DFT results

Compound, Symmetry, System, Method, Remark, Result, expt.
Al₄As₃In₂Sb₃, No. 8, -, r2SCAN, -, conduction-band effective mass 0.10 m_0, -
antiperovskite InLa₃N, No. 221, "-3% (001) biaxial strain, out-of-plane dimension fixed", LDA, -, computed band gap 0.00 eV, -
Nb2O2F3, C2/c, -, PBEsol, doubtful, density of states N(E) averaged over approximately EF ± 0.4 eV 0.399 states/eV per atom, -
GeSi3O8, C2, at 8 GPa, rigid-ion Morse (force field), without LO-TO splitting, maximum zone-center phonon frequency (no LO-TO splitting) 1083 cm⁻¹, -
tetragonal rutile O₂V, -, -, PBE, -, density of states N(E) averaged over approximately EF ± 0.2 eV 0.467 states/eV per atom; degree of spin polarisation around EF 96.80 %; largest local spin magnetic moment μ_spin 1.019 μ_B, -
CrTa₂TiW₂, No. 12, -, PBE, -, density of states N(E) averaged over approximately EF ± 0.2 eV 0.444 states/eV per atom, -
IIn₂P, No. 156, +1.6% (0001) biaxial strain, LDA, -, density of states N(E) averaged over approximately EF ± 0.4 eV 0.227 states/eV per atom, -
H12CuSnN2O6, P-1, -, r2SCAN+D3(BJ), -, largest local spin magnetic moment μ_spin 0.645 μ_B, -
MoN, No. 194, -, PBE, -, heat of formation -0.62 eV per atom, MoN (phase not stated): formation enthalpy -70 kJ/mol
NaCl-type CaSe, -, -, LDA, -, static dielectric constant 11.7, static permittivity 7.8
cubic K2SnBr6, Fm-3m, +0.75% biaxial strain in the (001) plane, PBEsol, -, density ρ 3.835 g/cc; average nearest-neighbor distance 2.857 Å; min. Sn–1NN distance 2.607 Å; longest Sn–X distance (X = first-shell neighbor) 2.614 Å; out-of-plane strain normal to (001) -0.831 %, unstrained K2SnBr6 (phase not stated): density 3.78 g/cm³
InLiO₂, No. 129, -0.75% (001) biaxial strain, LDA, -, cell volume per atom 11.1 A^3/atom, -
PbSi11, P3m1, -, LDA, -, heat of formation 0.11 eV per atom, -
In₂NiSn, No. 225, -, PET-OMat-S (machine-learned potential), -, cell volume per atom 22.0 A^3/atom, -
FMnN, No. 31, -, PBEsol, -, longest F–X distance (X = first-shell neighbor) 2.183 Å, -
ordered Ga₀.₅Al₀.₅As₀.₅Sb₀.₅, No. 160, -1% (0001) biaxial strain, PBE+D3(BJ), without LO-TO splitting, maximum zone-center phonon frequency (no LO-TO splitting) 363 cm⁻¹, -